r²SCAN+rVV10 gives Ta3N2S2 (P63/mmc) a density of 10.87 g/cm³, a cohesive energy of 7.03 eV/atom and a states at Fermi level of 0.434 per eV per atom.
DFT (PBE) gives CrIrO$_4$ (P$\bar{4}$2$_1$m, No. 113) a formation energy of -1.35 eV/atom.
DFT (PBEsol) gives Sr$_2$ZrTiO$_6$ (I4/m, No. 87) (compare: mixture) a band gap in PBEsol of 2.71 eV.
r2SCAN meta-GGA predicts that cubic perovskite lithium barium hydride has a formation energy of -0.63 eV/atom.
r²SCAN+U predicts that AgCo$_2$Cl$_6$ (P2$_1$/m, No. 11) has a largest atomic moment of 2.68 μB, a magnetisation of 0.00 T and a lead of parallel spins over the best other order of -2 meV per magnetic atom.
r²SCANh predicts that KLi$_2$NbO$_4$ (P3$_1$21, No. 152) has a volume of 13.5 Å³/atom.
r2SCAN meta-GGA predicts that V$_2$ReO$_6$ (P$\bar{3}$1m, No. 162) has a volume of 10.0 Å³/atom.
DFT (PBE) gives In$_2$ZrF$_6$ (P$\bar{3}$m1, No. 164) a volume of 24.8 Å³/atom.
r2SCAN meta-GGA predicts that Ca$_2$MnOsO$_6$ (P2$_1$/c, No. 14) has a largest atomic moment of 3.13 μB, a magnetisation of 0.00 T and a lead of parallel spins over the best other order of -80 meV per magnetic atom.
r2SCAN meta-GGA gives BaCoF$_6$ (R$\bar{3}$m, No. 166) a net magnetic moment of 0.00 μB/atom.
DFT (PBE) gives CsScO$_2$ (Cmce, No. 64) a formation energy of -2.65 eV/atom.
r2SCAN meta-GGA predicts that Lu$_2$MgO$_4$ (Fd$\bar{3}$m, No. 227) has a formation energy of -3.47 eV/atom.
r2SCAN meta-GGA gives CaYFe$_2$Ni$_2$Ge$_2$Si$_2$ (P$\bar{4}$m2, No. 115) a formation energy of -0.56 eV/atom.
r2SCAN meta-GGA predicts that Li6IrO6 (R-3) has a volume of 9.3 Å³/atom.
r2SCAN meta-GGA predicts that thiospinel MgTi$_2$S$_4$ (remark: the magnetic order is undecided) has a net magnetic moment of 0.29 μB/atom.
r2SCAN meta-GGA predicts that beta-lithium phosphate has a density of 2.51 g/cm³, an energy above competing phases of -151 meV/atom and a cohesive energy of 5.02 eV/atom. In the lab, Li3PO4 (Pmn21) shows a density of 2.46 g/cm³ (lithiophosphate, measured specific gravity).